First-principles data

1. B2 MnNi (Pm-3m): r2SCAN average Bader charge of Mn 0.59 e, average Bader charge of Ni -0.59 e
2. Ti3MgLa2Ca2O12 (#14): r2SCAN r2SCAN band gap without spin-orbit coupling 2.40 eV
3. ordered In0.875Ga0.125P (#216): HSE06 theoretical band gap with SOC 1.38 eV
4. HfPdSr2O6 (#14): r2SCAN average Bader charge of Sr 1.63 e, average Bader charge of Pd 1.56 e, average Bader charge of Hf 2.64 e, average Bader charge of O -1.24 e
5. GdCsTe4 (#125): r²SCAN+rVV10 compression modulus 30 GPa
6. Cu2Ca (#191): r2SCAN N(EF) 0.39 per eV per atom
7. Cs2CoVS4 (Fddd): HSE06 theoretical energy band gap 1.65 eV
8. Sc2TaNbC4 (P2/m): r2SCAN ΔEf -0.79 eV per atom
9. YAgNa2Br6 (#146): r²SCAN+rVV10 electron effective mass for density of states calculations 2.0 m_e, effective DOS Nc (T = 300 K) 7.2e+19 cm⁻³, gap to the next-higher conduction band 0.53 eV, hole effective mass 4.2 m_e, valence band DOS mass 9.8 m_e, effective density of states for holes at T = 300 K 7.7e+20 cm⁻³
10. Ac2TeS2 (#164): r²SCAN+rVV10 atomic volume 33.1 Å^3/atom
11. Pd6SbAs2 (#12): r2SCAN real part ε1 of the complex permittivity for 633 nm light -7.5, imaginary part of the dielectric constant at a wavelength of 633 nm 20
12. ScRuIrIn (Pmmm): r2SCAN n(Sc 3d) per atom summed over filled states 1.8, centroid of the occupied Sc 3d PDOS (EF = 0) -2.40 eV, n(Ru 4d) per atom summed over filled states 7.5, centroid of the occupied Ru 4d PDOS (EF = 0) -1.62 eV, n(Ir 5d) per atom summed over filled states 8.1, centroid of the occupied Ir 5d PDOS (EF = 0) -2.51 eV
13. C8H8Br2F2 (#14): r²SCAN with spin–orbit coupling SOC-corrected r2SCAN band gap 5.06 eV
14. LiCuVO4 (Imma): r²SCAN+U V–O nearest-neighbor distance 1.67 Å, Cu–O nearest-neighbor distance 1.97 Å, Li–O nearest-neighbor distance 2.09 Å
15. NiCo8Y3 (#166): r²SCAN with spin–orbit coupling magnetocrystalline anisotropy coefficient 0.62 MJ/m³, MCA energy 0.085 meV per magnetic atom, magnetic anisotropy field HK 2.1 T, magnetic hardness parameter κ 1.19, theoretical maximum energy product 109 kJ/m³, spin part of the magnetisation 0.74 T
16. Ba2CaC6O6N6 (R-3): r2SCAN CBM effective mass 3.30 m_e
17. SnAu2Sb (#47): r2SCAN free-carrier plasma energy without interband screening 9.48 eV, lowest principal unscreened plasma frequency 9.20 eV, energy of the lowest plasmon mode 9.95 eV, LSPR quality factor −ε′/ε″ (λ = 633 nm) 0.96, solar-weighted absorptance of an optically thick sample 15 %, T_lum (film thickness 10 nm) 14 %
18. MnCa2AsO6 (#11): r²SCAN+U shifted to the HSE06 gap refractive index in the long-wavelength limit 2.05, electronic part of the relative permittivity (εel) 4.22, index of refraction n for 589 nm light 2.12, zero-frequency electronic birefringence Δn(0) 0.109, birefringence at 589 nm 0.129, Vd 20
19. Li4Cu3FeO8 (R-3m): HSE06 highest Fe on-site moment magnitude within atom-centered spheres 4.02 Bohr magnetons, highest Cu on-site moment magnitude within atom-centered spheres 1.07 Bohr magnetons, highest O on-site moment magnitude within atom-centered spheres 0.44 Bohr magnetons
20. C28H22Cl2N2 (P-1): r²SCAN+rVV10 principal component of the electric field gradient at the nitrogen site 1.99 ×10²¹ V/m², N quadrupolar asymmetry parameter ηQ 0.94, N NQCC (absolute value) 0.984 MHz, highest N NQR frequency 0.969 MHz, principal component of the electric field gradient at the chlorine site 3.08 ×10²¹ V/m², Cl quadrupolar asymmetry parameter ηQ 0.11
21. YAuIn2 (I4/mmm): r2SCAN real part ε1 of the complex permittivity for 633 nm light -18, imaginary part of the dielectric constant at a wavelength of 633 nm 21
22. Hf3Si2 (#127): r2SCAN density of states at the Fermi level with spin-orbit coupling 0.64 per eV per atom, cohesion energy calculated with SO coupling 6.32 eV per atom
23. copper(I) tetrafluoroborate (#14): r2SCAN ΔEf -2.41 eV per atom
24. Sr2PrCu2GaO7 (Ima2): r2SCAN Néel temperature TN with the 4f magnetic moments neglected 193 K, MFA critical temperature neglecting the 4f magnetic moments 349 K, θCW without 4f moments -315 K, magnon bandwidth W 406 meV, speed of the fastest magnons 130 km/s
25. CuCaO2 (#12): r²SCAN+U atomic volume 12.1 Å^3/atom
26. C7H5NO5 (#2): r²SCAN+rVV10 stiffness matrix element C45 -1.3 GPa, stiffness matrix element C46 -6.4 GPa, stiffness matrix element C56 -0.9 GPa
27. OsRuRbO6 (#74): HSE06 theoretical energy band gap 0.32 eV
28. Au3Zn2 (Fdd2): r2SCAN average Bader charge of Au -0.41 e, average Bader charge of Zn 0.62 e
29. GaNiYb (#62): r2SCAN plasma frequency 3.25 eV, root-mean-square Fermi velocity 2.52 ×10⁵ m/s, interconnect figure of merit ρλ 12.9 ×10⁻¹⁶ Ω m², lowest Drude plasma frequency 2.35 eV, highest plasma frequency ωp in any direction 3.84 eV, ρλ product along the best axis 9.21 ×10⁻¹⁶ Ω m²
30. EuFeP2O7 (P-1): HSE06 highest Eu on-site moment magnitude within atom-centered spheres 6.77 Bohr magnetons, highest Fe on-site moment magnitude within atom-centered spheres 3.44 Bohr magnetons
31. Sr2IrP (P21/m): r²SCAN+rVV10 (ρλ)_max (worst transport axis) 645 ×10⁻¹⁶ Ω m²
32. MoTmO4Cl (#12): r²SCAN shifted to the HSE06 gap refractive index along the b axis at 589 nm 1.93, 589 nm refractive index for polarization 3° off the c-axis 2.05, refractive index (589 nm, nearly ⊥ bc plane) 2.06